Simulation summary

BeGeAsP in I212121, orthorhombic was studied in DFT (r2SCAN) (remark: signs depend on the cell's orientation), where its NLO coefficient d14 equals -40.0 pm/V.

Within DFT (r2SCAN), P2Se2O9 in Cc, monoclinic (remark: signs depend on the cell's orientation) is found to have a NLO coefficient d33 of -4.70 pm/V, a NLO coefficient d11 of 2.76 pm/V, a NLO coefficient d12 of 2.75 pm/V, a NLO coefficient d13 of 1.47 pm/V, a NLO coefficient d31 of -0.92 pm/V and a NLO coefficient d32 of -0.80 pm/V.